Computed values

Q: What does r2SCAN+U+rVV10 give for CdMnCl4 (R-3m)?
A: The hole mass (in the ab plane) is 2.0 m_e.

Q: What does r2SCAN give for BaCoSi2 (R-3m)?
A: The colour CIELAB (L*) is 67, the colour CIELAB (a*) is 2, the colour CIELAB (b*) is 6 and the colour CIELAB (C*) is 6.

Q: What does r2SCAN give for Sc6Ru5Ge (Immm, No. 71)?
A: The wavelength (dip in reflectance) is 450 nm and the reflectance (dip in reflectance) is 40 %.

Q: What does r2SCAN give for PdAlCr4S8 (I-4m2, No. 119)?
A: The energy of formation is -1.00 eV per atom.